First-principles data

Compound  Symmetry  Theory  Remark  Result
Al₂InPAs₂  I4̄m2  WC  -  hole mass (harmonic mean over directions) 0.196 m_e
MnCaS₂O₈  C2/m  AM05+U+SOC  doubtful  hole mass (harmonic mean over directions) 2.230 m_e
Li3ClIBr  Cc  DFT (r2SCAN)  doubtful  hole mass (harmonic mean over directions) 1.682 m_e
CaGeTe₂  R3̄m  DFT (r2SCAN)  -  hole mass (harmonic mean over directions) 0.647 m_e
InGa₂Y₃N₆  C2/m  DFT (PBEsol)  doubtful: the gap is so narrow that the bands may be inverted  hole mass (harmonic mean over directions) 0.577 m_e
VTaSr₃O₈  R3m  HISS  doubtful  hole mass (harmonic mean over directions) 2.296 m_e
As₂TeSeCl₂  P1̄  rVV10  -  hole mass (harmonic mean over directions) 0.617 m_e; shear modulus (Hill average) 10.02 GPa; Young's modulus (Hill average) 26.83 GPa; highest zone-centre vibration of the computed cell 240.2 cm⁻¹; Poisson's ratio (Hill average) 0.338
ZnPb₆Se₇  I4/mmm  DFT (PBEsol)  doubtful  hole mass (harmonic mean over directions) 0.207 m_e
half-Heusler PtHfGe  F4̄3m  DFT (PBEsol)  -  hole mass (harmonic mean over directions) 0.326 m_e; shear modulus (Hill average) 65.22 GPa; Young's modulus (Hill average) 172.7 GPa; elastic constant C11 225.4 GPa; elastic constant C12 133.2 GPa
Ti₂N₂O  Cmc2₁  LDA+U  doubtful  hole mass (harmonic mean over directions) 2.007 m_e
TiZrHfS₆  P3m1  vdW-DF-cx  -  hole mass (harmonic mean over directions) 0.674 m_e
BaSn3O4  P-62c  r2SCAN+D3(BJ)-ATM  -  hole mass (harmonic mean over directions) 0.845 m_e